First-principles data

Q: What does WC give for the (100) surface plane of ε-Au$_{3}$In (d$_{slab}$ = 9.4 Å) (remark: doubtful: it includes the strain energy of another functional's geometry)?
A: The surface energy per unit area is 0.84 J/m².

Q: What does PET-MAD-S 1.6 (machine-learned potential) give for the (010) surface of WMoGeSi3 (Amm2) (6.9 Å film)?
A: The surface energy per unit area is 2.04 J/m².

Task: estimate the optB88-vdW result for the (11-20) surface of CdSnAs2 (R-3m) (6.0 Å film).
Answer: surface energy per unit area 0.66 J/m²

Task: estimate the GGA-PBE result for the (001) surface plane of rock salt ScS (Fm-3m, cubic) (d$_{slab}$ = 7.7 Å) (remark: doubtful: it includes the strain energy of another functional's geometry).
Answer: surface energy per unit area 0.40 J/m²

Q: What does GGA-PBEsol give for the (010) surface plane of PtCu$_{2}$ (P2$_{1}$/m, monoclinic) (d$_{slab}$ = 6.8 Å)?
A: The surface energy per unit area is 2.05 J/m².

Task: estimate the PBE+D3(BJ) result for the (101) surface of CuO (P42/mmc) (10.2 Å film) (remark: doubtful: it includes the strain energy of another functional's geometry).
Answer: surface energy per unit area 0.97 J/m²

Task: estimate the PBE+D3 result for the (110) surface of rock-salt LiCl (Fm-3m) (9.0 Å film) (remark: doubtful: it includes the strain energy of another functional's geometry).
Answer: surface energy per unit area 0.62 J/m²

Q: What does GGA-PBEsol give for the (010) surface plane of IrPtGeSi (P2$_{1}$/m, monoclinic) (d$_{slab}$ = 7.2 Å)?
A: The surface energy per unit area is 1.91 J/m².

Task: estimate the LDA result for the (010) surface plane of Al$_{2}$InGa$_{3}$Sb$_{6}$ (Cm, monoclinic) (d$_{slab}$ = 13.1 Å) (remark: doubtful: it includes the strain energy of another functional's geometry).
Answer: surface energy per unit area 0.67 J/m²

As measured, Ta (bcc, Im-3m) has a mean surface energy of 2.8 J/m².
Q: What does MACE-MPA-0 (machine-learned potential) give for the (111) surface plane of bcc Ta (d$_{slab}$ = 3.8 Å)?
A: The surface energy per unit area is 2.84 J/m².

Task: estimate the PET-OMat-S (machine-learned potential) result for the (100) surface plane of TiNbO$_{4}$ (I-4m2, tetragonal) (d$_{slab}$ = 7.9 Å).
Answer: surface energy per unit area 0.60 J/m²

Q: What does MACE-MPA-0+D3(BJ) (machine-learned potential) give for the (001) surface plane of GeSiO$_{4}$ (P2$_{1}$/c, monoclinic) (d$_{slab}$ = 4.7 Å)?
A: The surface energy per unit area is 1.31 J/m².

Q: What does r²SCAN give for the (11-20) surface of Ti2CN (R-3m) (6.0 Å film)?
A: The surface energy per unit area is 3.39 J/m².

Q: What does GGA-PBEsol give for the (11-20) surface plane of ScCuS$_{2}$ (P3m1, trigonal) (d$_{slab}$ = 5.6 Å)?
A: The surface energy per unit area is 0.80 J/m².

Task: estimate the PBE+D3(BJ) result for the (10-11) surface plane of trigonal Te (d$_{slab}$ = 11.6 Å) (remark: doubtful: it includes the strain energy of another functional's geometry).
Answer: surface energy per unit area 0.88 J/m²

Q: What does GGA-PBEsol give for the (11-20) surface plane of ilmenite-type KSbO$_{3}$ (d$_{slab}$ = 11.0 Å) (remark: doubtful: it includes the strain energy of another functional's geometry)?
A: The surface energy per unit area is 0.71 J/m².

Q: What does GGA-PBE give for the (11-20) surface plane of SrZn$_{2}$Sb$_{2}$ (P-3m1, trigonal) (d$_{slab}$ = 6.8 Å)?
A: The surface energy per unit area is 0.43 J/m².

Task: estimate the GGA-PBEsol result for the (001) surface plane of TaNO (C2/m, monoclinic) (d$_{slab}$ = 6.4 Å).
Answer: surface energy per unit area 1.27 J/m²

Task: estimate the GGA-PBE result for the (110) surface of InBi (F-43m) (11.9 Å film) (remark: doubtful: it includes the strain energy of another functional's geometry).
Answer: surface energy per unit area 0.25 J/m²

In the lab, Cr (Im-3m) shows a mean surface energy of 2.3 J/m² (solid-vapor, at the melting point).
Task: estimate the ADP (force field) result for the (111) surface plane of Cr (Im-3m, cubic) (d$_{slab}$ = 4.9 Å).
Answer: surface energy per unit area 2.49 J/m²

Task: estimate the GGA-PBEsol result for the (11-20) surface plane of MgCd$_{4}$Se$_{3}$Te$_{2}$ (R3m, rhombohedral) (d$_{slab}$ = 6.6 Å).
Answer: surface energy per unit area 0.34 J/m²

Q: What does r2SCAN+D3(BJ) give for the (100) surface of Al3P2As (Pmn21) (3.9 Å film) (remark: doubtful: it includes the strain energy of another functional's geometry)?
A: The surface energy per unit area is 0.88 J/m².

Task: estimate the GGA-PBEsol result for the (11-20) surface plane of InBP$_{2}$ (R3m, rhombohedral) (d$_{slab}$ = 5.4 Å).
Answer: surface energy per unit area 0.21 J/m²

Task: estimate the PW91 result for the (11-20) surface plane of In$_{2}$SbBi (R3m, rhombohedral) (d$_{slab}$ = 7.2 Å) (remark: doubtful: it includes the strain energy of another functional's geometry).
Answer: surface energy per unit area 0.35 J/m²